Q: What does DFT (r2SCAN) give for Co4Zr4Ge7 (#139)?
A: The bulk modulus is 152 GPa.

Q: What does r2SCAN+rVV10 give for Pt2BaP3 (#14)?
A: The bulk modulus is 98 GPa.

Q: What does DFT (r2SCAN) give for TiSrSi2O7 (#63)?
A: The bulk modulus is 105 GPa.

Task: estimate the DFT (r2SCAN) result for Cu3Li (#139).
Answer: bulk modulus 108 GPa